MgCdSe2 in Pmn21 was studied in DFT (r2SCAN), where its volume per atom equals 25.5 Å^3/atom.

Within hybrid DFT (HSE06), RbGeAs in No. 156 (using the KGeAs cell parameters) is found to have a calculated band gap E_g of 0.54 eV.